DFT results

* ZnIn2S4 (P21/m): r2SCAN+rVV10 formation enthalpy -0.8 eV per atom
* In1 O6 Sb1 Zn2 (R3): DFT (r2SCAN) formation enthalpy -1.7 eV per atom
* Bi3 I3 S1 (P21/m): r2SCAN+rVV10 formation enthalpy -0.4 eV per atom
* CoAlF6 (R-3), no spin: DFT (r2SCAN) formation enthalpy -3.0 eV per atom